First-principles data

* Nb2CN [P-6m2, #187], neutral C-on-N antisite, 32-atom cell: SOGGA density of states N(E) averaged over approximately E_F ± 0.4 eV 0.416 states/eV per atom
* Mg5Y [R32, #155], neutral Mg vacancy (next to 10 Mg and 2 Y), 24-atom cell: DFT (PBEsol) density of states N(E) averaged over approximately E_F ± 0.4 eV 0.647 states/eV per atom
* LaAg6Al2 [P4/mmm, #123], neutral Ag vacancy (14-fold site), 36-atom cell: r2SCAN meta-GGA density of states N(E) averaged over approximately E_F ± 0.4 eV 0.426 states/eV per atom
* Ru4Zn2SnGe [P4/mmm, #123], Sb-on-Sn substitution, 1 in 4: r2SCAN meta-GGA density of states N(E) averaged over approximately E_F ± 0.4 eV 0.829 states/eV per atom
* V2Ir3Pt3 [P-6m2, #187], Mo-on-vanadium substitution (site 2 of 2), 1 in 6: r2SCAN meta-GGA density of states N(E) averaged over approximately E_F ± 0.4 eV 0.867 states/eV per atom
* La5Si2Sb [Fmmm, #69]: r2SCAN meta-GGA (remark: doubtful: the cells may differ in a second way, such as a distortion that only some of them made, so their differences needn't come from the stated change) density of states N(E) averaged over approximately E_F ± 0.4 eV 1.121 states/eV per atom
* HfZr6In [P4/mmm]: HISS density of states N(E) averaged over approximately E_F ± 0.4 eV 0.877 states/eV per atom
* MnNi4Si5Ge [Cm, #8]: DFT (PBEsol) density of states N(E) averaged over approximately E_F ± 0.4 eV 0.412 states/eV per atom, spin polarisation near the Fermi level -17.78 %, highest spin magnetic moment among all atomic sites 3.469 Bohr magnetons, ΔH_mix relative to MnNi4Ge6 (I-42m) and MnNi4Si6 (I-42m) 5.112 meV/atom
* Zr2Cu2GeSiP2 [P-4m2]: TM density of states N(E) averaged over approximately E_F ± 0.4 eV 0.169 states/eV per atom
* Sn2Ge3C [Cm, #8]: DFT (PBEsol) density of states N(E) averaged over approximately E_F ± 0.4 eV 0.088 states/eV per atom
* TiNi2ZnAl4 [C2/m], Hf substituting for Ti, 1 in 4: optB88-vdW density of states N(E) averaged over approximately E_F ± 0.4 eV 0.417 states/eV per atom
* La2Ni3P4 [P-4m2, #115]: HSE06 hybrid DFT density of states N(E) averaged over approximately E_F ± 0.4 eV 0.277 states/eV per atom